At the DFT-PBEsol level, tetragonal Li2UF8 (I4/mmm) shows a static dielectric constant of 54.2.